Computed values

An O atom (bonded to 1 In and 2 Zn; 3.31 Å from the defect) at an O vacancy (charge +2; the missing O was bonded to 1 In and 2 Zn; nearest metals In at 2.3 Å, Zn at 2.5 Å, Zn at 2.8 Å, Ga at 3.2 Å and Ga at 3.4 Å) in low-density a-InGaZnO₄ (ρ = 4.75 g/cm³) was studied in r²SCAN (remark: such values missed their lab check; a learned potential made the glass), where its quadrupole coupling C_Q of ¹⁷O equals 4.83 MHz and its field-gradient asymmetry η equals 0.78.